We ran r2SCAN on TiNbPd₄ [Pmmm, no. 47] and found that its average Bader charge of Ti is 1.47 e, its average Bader charge of Nb is 1.29 e and its average Bader charge of Pd is -0.69 e. We ran r2SCAN on Eu₂O₂(CN₂) [P3̄m1, no. 164] and found that its average Bader charge of Eu is 2.07 e, its average Bader charge of C is 1.73 e, its average Bader charge of O is -1.32 e and its average Bader charge of N is -1.62 e. We ran r²SCAN+rVV10 on Sn(IO3)4 [P-1] and found that its average Bader charge of Sn is 2.66 e, its average Bader charge of I is 2.75 e and its average Bader charge of O is -1.14 e. We ran r2SCAN on AuSbF₆ [P1̄, no. 2] and found that its average Bader charge of Au is 0.75 e, its average Bader charge of Sb is 3.39 e and its average Bader charge of F is -0.69 e. When Ba5AuP [P21/m] is calculated with r²SCAN+rVV10, the average Bader charge of Ba is 0.76 e, the average Bader charge of Au is -1.87 e and the average Bader charge of P is -1.91 e. We ran r²SCAN+U on KCeCu2F8 [I422] and found that its average Bader charge of K is 0.90 e, its average Bader charge of Ce is 2.45 e, its average Bader charge of Cu is 1.35 e and its average Bader charge of F is -0.76 e. We ran r2SCAN on Cs₃Ag₂YF₉ [P3̄m1, no. 164] and found that its average Bader charge of Cs is 0.92 e, its average Bader charge of Ag is 1.02 e, its average Bader charge of Y is 2.35 e and its average Bader charge of F is -0.79 e. We ran r²SCAN+rVV10 on Zr₅As₂Te₄ [R3̄m, no. 166] and found that its average Bader charge of Zr is 1.56 e, its average Bader charge of As is -1.77 e and its average Bader charge of Te is -1.06 e. We ran r2SCAN on Sc₃ZrFe [Pnma, no. 62] and found that its average Bader charge of Sc is 1.04 e, its average Bader charge of Zr is -0.27 e and its average Bader charge of Fe is -2.84 e. We ran r2SCAN on IrGaAl [Pnma] and found that its average Bader charge of Ir is -2.36 e, its average Bader charge of Ga is 0.39 e and its average Bader charge of Al is 1.98 e. When Zr₆Zn₅Ga [Immm, no. 71] is calculated with r2SCAN, the average Bader charge of Zr is 1.08 e, the average Bader charge of Zn is -1.03 e and the average Bader charge of Ga is -1.34 e. We ran r2SCAN on La₂Y₃Ni₂ [C2/m, no. 12] and found that its average Bader charge of La is 0.52 e, its average Bader charge of Y is 1.05 e and its average Bader charge of Ni is -2.10 e. We ran r2SCAN on RuAl₅ [I4/mcm, no. 140] and found that its average Bader charge of Ru is -5.36 e and its average Bader charge of Al is 1.07 e. We ran r2SCAN on Ba2Au5In3 [P-4m2] and found that its average Bader charge of Ba is 1.37 e, its average Bader charge of Au is -0.61 e and its average Bader charge of In is 0.09 e. We ran r2SCAN on CsNdP4O12 [P21] and found that its average Bader charge of Cs is 0.93 e, its average Bader charge of Nd is 2.43 e, its average Bader charge of P is 3.87 e and its average Bader charge of O is -1.57 e. We ran r2SCAN on Ru₆ZnAl₅ [Immm, no. 71] and found that its average Bader charge of Ru is -1.76 e, its average Bader charge of Zn is 0.32 e and its average Bader charge of Al is 2.05 e.